AM05 predicts that LuY₃Ag₂ (space group P4/mmm, tetragonal) has a N(E) within ~0.2 eV of EF of 0.952 states/eV per atom.